DFT results

Calculations on Sr2HgAs2 (Cmc21) with DFT-HSE06 yield a formation energy of -1.0 eV/atom.

With DFT-PBEsol, we obtain for CuNbGe (I4/mmm) a formation energy of -0.4 eV/atom.

Calculations on Ba4CaBi2O2 (P4/mmm) with MS1 yield a formation energy of -1.8 eV/atom.

With PET-OMat-S+D3(BJ) (machine-learned potential), we obtain for SrMg5P4 (P-3m1) a formation energy of -0.8 eV/atom.

Calculations on LaAu2Pt3 (Cmmm) with DFT-HSE06 yield a formation energy of -0.7 eV/atom.

With DFT-PBEsol, we obtain for CaZnGa (P63/mmc) a formation energy of -0.4 eV/atom.

With DFT-r2SCAN, we obtain for CuPdAu7 (P312) a formation energy of 0.0 eV/atom.

With DFT (LDA), we obtain for Ta2V4C3 (P3m1) (remark: doubtful: it includes the strain energy of another functional's geometry) a formation energy of -0.5 eV/atom.

Calculations on AgCu (P4/nmm) with DFT (LDA) yield a formation energy of 0.1 eV/atom.

With DFT (LDA), we obtain for Ca2LaAlN (P4/mmm) (remark: doubtful: it includes the strain energy of another functional's geometry) a formation energy of -0.8 eV/atom.

Calculations on CuTi2Sb2P (Cm) with r²SCAN+SOC yield a formation energy of -0.4 eV/atom.

Calculations on Cu2HfS3 (C2/m) with optB88-vdW (remark: doubtful: it includes the strain energy of another functional's geometry) yield a formation energy of -1.1 eV/atom.

Calculations on Ti3GeN2 (P63/mmc) with MS-PBEl (remark: doubtful: it includes the strain energy of another functional's geometry) yield a formation energy of -1.3 eV/atom.

Calculations on CaGa2Se2Te2 (Cccm) with PET-OMAD-S (machine-learned potential) yield a formation energy of -0.8 eV/atom.

Calculations on PbZrP2O8 (P-3m1) with DFT-HSE06 yield a formation energy of -2.5 eV/atom.

With WC, we obtain for HfNb2Rh6Zn3 (Immm) (remark: doubtful: it includes the strain energy of another functional's geometry) a formation energy of -0.6 eV/atom.

With MACE-MPA-0 (machine-learned potential), we obtain for Bi12SnO20 (I23) a formation energy of -1.4 eV/atom.

With DFT-PBEsol, we obtain for Ag2SnCl6 (R-3) a formation energy of -0.8 eV/atom.

Calculations on La4CS2 (Cmmm) with optB88-vdW yield a formation energy of -1.4 eV/atom.

Calculations on ScAgS2 (R-3m) with DFT-PBEsol yield a formation energy of -1.2 eV/atom.

Calculations on Sn5Si3 (Amm2) with MACE-MPA-0 (machine-learned potential) yield a formation energy of 0.1 eV/atom.

Calculations on YPdAl2 (Cmcm) with DFT (LDA) (remark: doubtful: it includes the strain energy of another functional's geometry) yield a formation energy of -0.8 eV/atom.

Calculations on NiPt2 (I4/mmm) with DFT-PBEsol yield a formation energy of -0.1 eV/atom.

With rSCAN, we obtain for Zr2CS MAX phase (remark: doubtful: it includes the strain energy of another functional's geometry) a formation energy of -1.6 eV/atom.

Calculations on SrGe2Br6 (C2/m) with rev-vdW-DF2 (remark: doubtful: it includes the strain energy of another functional's geometry) yield a formation energy of -1.3 eV/atom.

Calculations on Ti4WNi3 (P4/mmm) with SevenNet-l3i5 (machine-learned potential) (remark: doubtful: it relaxed to a cell whose proportions differ from the given one's by over 8%) yield a formation energy of -0.3 eV/atom.

Calculations on Al5P3NSb (R3m) with PET-OMat-S (machine-learned potential) yield a formation energy of -0.4 eV/atom.

Calculations on CaGa3Al (I4mm) with DFT-PBEsol yield a formation energy of -0.3 eV/atom.

With PET-MAD-S 1.6 (machine-learned potential), we obtain for Ti3Ru (Cmcm) a formation energy of -0.4 eV/atom.

With PET-OMat-S (machine-learned potential), we obtain for MgScIrPb (F-43m) a formation energy of -0.3 eV/atom.

With MACE-MPA-0 (machine-learned potential), we obtain for Hf3ScTi4Sb4 (I4mm) a formation energy of -0.6 eV/atom.

Calculations on ZrTaFe2 (P4/mmm) with DFT-HSE06 (remark: doubtful) yield a formation energy of 0.1 eV/atom.